Computed values

Ni3Ti2Si4 (P-3m1, trigonal), Ta-on-Ti substitution, sublattice concentration 1/8
functional: HISS
density of states within about 0.4 eV of the Fermi level: 0.253 states/eV per atom

AlBNP (R3m, rhombohedral), neutral P vacancy defect, 64-atom supercell, referenced to the pure elements
functional: HSE06+D3(BJ)
remark: doubtful: it includes the strain energy of another functional's geometry
formation energy: 5.73 eV

(100) CoTa2Si2 surface (C2/m, monoclinic), thickness t = 12.6 Å
functional: PBEsol
density of states within about 0.2 eV of the Fermi level: 0.618 states/eV per atom

RbCs3C4O4 (Amm2, orthorhombic)
functional: HSE06
formation energy: -0.85 eV per atom